| compound | case | method | In-N bond distance (bond to the leaving group) [Å] | magnitude of the imaginary vibrational frequency [cm^-1] |
|---|---|---|---|---|
| second transition state in the aqueous cleavage of the In-N bond of InF2(H2O)-NHIn(OH)2(H2O) (a cluster model of InN) by H2O2 (keeping its O-O bond) | 3 further explicit waters, etchant at 1 mol/L, a path on which the metal first binds the new group; at this point: In-N breaks and 2 H transfers | B3LYP-D4/C-PCM | 2.997 | 158 |
| saddle point for cleavage of the In-N bond of the InF2(H2O)-NHIn(OH)2(H2O) model cluster of InN by H2O, in aqueous solution | 3 further explicit waters, in pure water, hydrolysis; at this point: In-N breaks and H transfer | B3LYP-D4/C-PCM | 2.995 | 138 |